Calculated properties

Li4NpO5 (space group I4/m) | r2SCAN meta-GGA | maximum site-projected spin moment 1.244 μ_B